| Formula | Space group | Case | Theory | Remark | Atomic spin population (Voronoi partitioning) [electrons] |
|---|---|---|---|---|---|
| α-aluminium oxide | R3̄c | complex formed by an O interstitial and Ge substituting for Al, charge 0, spin 1/2, about C1 symmetry, nucleus: O with 3 Al at 1.83 to 2.03 Å and 1 Ge at 1.88 Å, 3.89 Å from the atom with the most spin | r2SCAN on HSE06 geometries | this charge is never the stable one | 0.036 |